Simulation summary

M'-YTaO4 (P2/c), (010) surface, 16.3 Å film / PW91 / electron affinity: 3.3 eV
3R-tungsten disulfide, atomically thin sheet, 2 monolayers / PBE+D3(BJ) / cleaving energy: 0.6 J/m^2
ordered ZnS0.5Se0.5 (#156), (11-20) face, 3.9 Å slab / LDA / ionization energy: 6.2 eV
Y4Sb2S3 (P-6m2) / GGA-PBE / calculated band-gap energy: 0.0 eV
HfTe2 (P-3m1) / vdW-DF-cx (remark: doubtful: it includes the strain energy of another functional's geometry) / enthalpy of formation: -0.8 eV per atom
Pb3GeSSeTe2 (#25) / GGA-PBE / density ρ: 7.278 g/cm^3 / mean NN distance: 2.951 Å / length of lattice vector a: 4.351 Å / length of lattice vector b: 6.220 Å / c lattice constant: 8.940 Å / mean separation ⟨d⟩ between lead and its 6 closest neighbors: 3.152 Å
Ga4Al2Sb3As3 (#8), (010) face, 12.5 Å slab / GGA-PBEsol / mean NN distance: 2.505 Å / z_max − z_min of the slab's atomic positions: 11.43 Å / smallest interatomic separation: 2.436 Å
VMnSi4 (#12), (100) face, 11.3 Å slab / MACE-MPA-0 (machine-learned potential) / E_surf: 1.5 J/m^2
LiSb (P4/mmm), neutral Sb interstitial, 32-atom cell / r²SCAN / maximum change in position of a host atom: 0.963 Å
In2AlPSb2 (#44), (010) face, 11.0 Å slab / MACE-MPA-0 (machine-learned potential) / E_surf: 0.5 J/m^2
ScVTe10 (#38), atomically thin sheet, 2 monolayers / PBE+D3(BJ) (remark: doubtful) / total magnetic moment per atom: 0.0 μ_B/atom
TiSi2-type titanium digermanide, (010) face, 6.4 Å slab / r²SCAN / average DOS within approximately ±0.2 eV of the Fermi level: 0.451 states/eV per atom
SnSi5C6 (Cm), Al substituting for Si (site 3 of 5), 1 in 10 / GGA-PBEsol / energy of substitution: 1.4 eV
PtZnSn2 (#164) / GGA-PBE / lowest zone-centre optic mode frequency (negative when imaginary): 73.65 cm⁻¹
RuNi3 (#59), (001) face, 8.6 Å slab / SevenNet-l3i5 (machine-learned potential) / E_surf: 2.4 J/m^2
Co3NiAl4 (#229) / r²SCAN / average DOS within approximately ±0.4 eV of the Fermi level: 0.363 states/eV per atom / spin polarization P close to the Fermi level: 31.26 % / largest local magnetic moment (spin contribution): 0.716 Bohr magnetons